Computed values

1. Nd2AlVO6 (space group P21/c): HSE06 (remark: 4f moments left out) size of the largest magnetic moment inside any vanadium atomic sphere 1.50 Bohr magnetons
2. NpSc3Cs4Se8 (space group R-3m, #166): r2SCAN+rVV10 mean atomic volume 30.1 Å³ per atom
3. ZrNa2SiO5 (space group P2_1/c, #14): r2SCAN effective mass of electrons 0.81 mₑ
4. ZrAm6O12 (space group R-3, #148): r2SCAN calculated full band gap of the gapped spin channel 4.33 eV